Computed values

DFT (r2SCAN) run on Fe2Co3NiGaSi in Pmn21 finished: formation energy = -0.33 eV/atom